Calculated properties

DFT (PBE) predicts that Co20Zn3C6 (Fm-3m) has a volume per atom of 10 Å3/atom.
PBE+D3 gives cubic perovskite caesium cadmium fluoride (No. 221) (+3.6% uniaxial strain along [001], other dimensions held) (remark: doubtful) a hole eff. mass (directional harmonic avg.) of 1.162 m_e.
WC predicts that hexagonal ordered Co2Si0.5Ge0.5 (No. 187) has a D(E) averaged from about 0.2 eV below to about 0.2 eV above EF of 0.950 states/eV per atom.
DFT (r2SCAN) gives monoclinic Hf3Zr2TiN6 (No. 12) a D(E) averaged from about 0.4 eV below to about 0.4 eV above EF of 0.327 states/eV per atom.
MACE-MPA-0 (machine-learned potential) predicts that tetragonal Ir4NiSi10 (No. 87) has a formation enthalpy of -0.5 eV per atom.
SevenNet-l3i5 (machine-learned potential) gives rhombohedral AgGaSTe (No. 160) a formation enthalpy of -0.2 eV per atom.
DFT (PBE) gives tetragonal Ba2ZrTiO6 (No. 123) (-1.2% biaxial strain in the (001) plane) a calculated Eg^dir of 2.333 eV.
WC predicts that trigonal CoPd (No. 156) (spins ferromagnetic) has a magnetic moment of 1.1 μB/atom. As measured, CoPd (Fm-3m) has a saturation moment per atom of 1.16 μB (extrapolated to 0 K and infinite field, magnetic induction).
DFT (r2SCAN) predicts that orthorhombic GaB2As3 (No. 44) (+1% biaxial strain in the (001) plane) has a volume per atom of 17 Å3/atom.
RPBE predicts that rhombohedral InGaO3 (No. 160) (on the lattice of InAlO3) (remark: doubtful) has a D(E) averaged from about 0.2 eV below to about 0.2 eV above EF of 0.137 states/eV per atom.
DFT (PBE) gives WNb (Cmmm) a transverse sound velocity vt of the polycrystalline aggregate of 2.410 km/s and a Debye temperature ΘD from the average sound velocity of 314.4 K.
PET-OMAD-S+D3(BJ) (machine-learned potential) predicts that rhombohedral ordered GaSe0.5S0.5 (No. 160) has a lowest optical phonon frequency at Γ (imaginary shown as negative) of 56.30 cm-1.
DFT (PBEsol) predicts that trigonal InGaPSb (No. 156) (-0.5% biaxial strain in the (0001) plane) has a lattice constant a of 4.204 Å, a lattice parameter c of 6.975 Å, a mass density of 5.246 g/cm^3, an average nearest-neighbor distance ⟨dNN⟩ of 2.477 Å, a d_min(Ga–first shell) of 2.365 Å and a maximum distance from Ga to its first-shell neighbors of 2.609 Å.
HSE03 gives a sheet of WMoO6 (-0.75% biaxial strain in its plane) (remark: doubtful) an IP of 9.1 eV.
DFT (PBE) predicts that trigonal TiWN (No. 156) (+1.5% uniaxial strain along [0001]) has a D(E) averaged from about 0.2 eV below to about 0.2 eV above EF of 0.453 states/eV per atom, an avg. Fermi velocity vF of 5.116 10⁵ m/s, a strain energy of 2.824 meV per atom and an axial stress under uniaxial loading (tensile positive) of 4.825 GPa.
DFT (PBE) gives hexagonal ordered Sn0.5Ge0.5 (No. 186) a mass density of 5.303 g/cm^3, an average nearest-neighbor distance ⟨dNN⟩ of 2.686 Å, a lattice constant a of 4.382 Å, a lattice parameter c of 7.206 Å and a minimum distance from Sn to any other atom of 2.686 Å.